Simulation summary

According to G0W0 with the Bethe-Salpeter equation (from r2SCAN), B2 F2 O3 Sr1 in P6_3cm, #185 has a calculated G0W0+BSE optical gap of 10.00 eV, a G0W0-BSE energy of the first direct exciton of 10.04 eV and a calculated exciton binding energy E_b accounted for in the optical band gap of 0.86 eV.
According to G0W0 with the Bethe-Salpeter equation (from r2SCAN), CsGeH3 in P21/m (remark: estimated for the indirect exciton, with the direct one at 3.97 eV) has a calculated G0W0+BSE optical gap of 3.72 eV.
According to G0W0 with the Bethe-Salpeter equation (from r2SCAN), B4 Ba1 O7 in C2, #5 (remark: estimated for the indirect exciton, with the direct one at 9.12 eV) has a calculated G0W0+BSE optical gap of 8.93 eV.
At the G0W0 with the Bethe-Salpeter equation (from r2SCAN) level, LaNb3O6 (lanthanum niobium oxide) in Cm, #8 (remark: estimated for the indirect exciton, with the direct one at 2.22 eV) shows a calculated G0W0+BSE optical gap of 1.91 eV.
At the G0W0 with the Bethe-Salpeter equation (from r2SCAN) level, B2 Ga1 Li1 O5 in Pna2_1, #33 shows a calculated G0W0+BSE optical gap of 7.28 eV, a G0W0-BSE energy of the first direct exciton of 7.31 eV and a calculated exciton binding energy E_b accounted for in the optical band gap of 0.99 eV.
At the G0W0 with the Bethe-Salpeter equation (from r2SCAN) level, RbAlMo2O8 (rubidium aluminum molybdenum oxide) in P-3, #147 shows a calculated G0W0+BSE optical gap of 4.44 eV, a G0W0-BSE energy of the first direct exciton of 4.45 eV and a calculated exciton binding energy E_b accounted for in the optical band gap of 2.55 eV.
At the G0W0 with the Bethe-Salpeter equation (from r2SCAN) level, Cs2Pt3S4 (cesium platinum sulfide) in Fmmm, #69 shows a calculated G0W0+BSE optical gap of 2.24 eV, a G0W0-BSE energy of the first direct exciton of 2.33 eV and a calculated exciton binding energy E_b accounted for in the optical band gap of 0.56 eV.
According to G0W0 with the Bethe-Salpeter equation (from r2SCAN), F6 Mg1 Si1 in Fm-3m, #225 has a calculated G0W0+BSE optical gap of 11.37 eV, a G0W0-BSE energy of the first direct exciton of 11.37 eV and a calculated exciton binding energy E_b accounted for in the optical band gap of 1.96 eV.